First-principles data

At the RPBE level, an ordered alloy with Sb on 1 of 16 Cu sites in copper (No. 225) (Cu₁₅Sb cell with Im-3m symmetry, no net charge) shows a lattice constant a_avg expressed for the parent unit cell of 3.745 Å.
At the RPBE level, an ordered alloy with Cu on 1 of 16 Ru sites in ruthenium (No. 194) (neutral Ru₁₅Cu supercell, space group P6̄m2) shows a lattice constant a_avg expressed for the parent unit cell of 2.731 Å and a c_avg (host-cell basis) of 4.307 Å.